K2Na6PdGa (space group P4/nmm) by r²SCAN -> cell volume per atom 39.3 Å³/atom
Fe2VAl intermetallic (space group I-4m2) by r²SCAN -> volumetric mass density 6.11 g/cm³, energy relative to competing phases 131 meV per atom, E_coh 4.53 eV atom⁻¹, density of states at the Fermi level 0.68 per eV per atom
monoclinic Nb2CuO6 by r2SCAN+U with the gap of HSE06, with independent particles -> 365 nm k value of the film 0.00, real part of the film's complex refractive index at 365 nm 2.46
CsRuC3N3 (11-20) (space group R3m) by r2SCAN+rVV10 -> surface formation energy 0.74 J/m2
BeSiN2 (space group P-4m2), temperature: 300, mass of: Be, mass: 28.1 by Boltzmann equation in the hybrid HSE06, with Be's mass set to 28.1 -> average lattice thermal conductivity at 300 K from the Boltzmann transport equation (HSE06, mass of one element changed) 135.17 W/m·K, κL along the highest-κL direction with one element's mass modified (BTE, HSE06, 300 K) 150.97 W/m·K, smallest principal value of the HSE06 BTE lattice thermal conductivity tensor at 300 K with the mass of one element artificially altered 103.58 W/m·K, κph along the most conductive direction divided by κph along the least conductive at 300 K (Peierls–Boltzmann equation, HSE06, one element's mass artificially changed) 1.46, mean lattice thermal conductivity κl at 300 K from HSE06 Boltzmann transport, with all elements monoisotopic and one assigned a different mass 138.10 W/m·K, phonon ⟨Γ/ω⟩ at 300 K (HSE06, BTE, modified mass for one element) 0.32 %
silver bismuth telluride (AgBi5Te2) (space group P-3m1), (0001) facet by r2SCAN+rVV10 -> surface formation energy 0.22 J/m2
hcp Zr by anisotropic Eliashberg theory in r2SCAN -> anisotropic Eliashberg Tc (r2SCAN, with any spin-orbit correction) 1.4 K
lithium zinc aluminum sulfide (LiZn2AlS4) (space group I-4), temperature: 600, bands: hse06, doping: 21 by Boltzmann transport with scattering in proportion to the density of states (r2SCAN's bands fitted to HSE06's, with spin-orbit coupling) -> p-type Seebeck coefficient S (p = 10²¹ cm⁻³, T = 600 K, τ⁻¹ ∝ DOS) 96 μV K⁻¹
mercury arsenide (HgAs4) (space group P212121), temperature: 300 by derived from AMSET without the carriers' screening of phonons (r2SCAN's bands fitted to HSE06's, with spin-orbit coupling), and from the phonons' Boltzmann equation (r2SCAN) -> ZT_max (n-type, T = 600 K, κph scaled from 300 K) 1.53
BaPd5Sb4 (space group I-4), (110) surface by GGA-PBEsol -> surface formation energy 0.60 J/m2
BeRaSiS4 (space group I222) by r²SCAN -> volumetric mass density 3.71 g/cm³, energy relative to competing phases -5 meV per atom, E_coh 4.55 eV atom⁻¹
Li2AgBi (space group F-43m) by r²SCAN -> bulk elastic modulus 44 GPa